First-principles data

With HSE06 on r²SCAN geometries, we obtain for an O atom (bonded to 1 In, 1 Ga and 1 Zn; 2.79 Å from the defect) at interstitial H (charge -1; as H on metal; nearest metals Zn at 1.6 Å, In at 2.1 Å, Ga at 2.3 Å, Ga at 2.9 Å and Ga at 3.0 Å) in amorphous InGaZnO4 cooled from the melt at 270 K/ps (remark: such values missed their lab check; a learned potential made the glass; usually not the lowest form at this charge) a ¹⁷O quadrupole coupling constant (C_Q) of 3.96 MHz.